Computed values

Calculations on Ge$_{\mathrm{Si}}$–V$_{\mathrm{C}}$ in 4H-SiC in P6$_{3}$mc, hexagonal (4H polytype, charge -1, spin 1/2, on the hexagonal site of C and the hexagonal site of Si, about C1 symmetry, nucleus: C with 4 Si at 1.88 to 1.91 Å, 1.91 Å from the atom with the most spin) with DFT-HSE06 yield a ¹³C isotropic hyperfine parameter a$_{iso}$ of 47.1 MHz, a b(¹³C) (where A∥ = a + 2b) of 4.79 MHz, a spin density integrated over the atom's Voronoi cell of 0.060 electrons, a local s-channel spin population (PAW-sphere projection) of 0.007 electrons and a p-orbital spin population in the atom's PAW sphere of 0.024 electrons.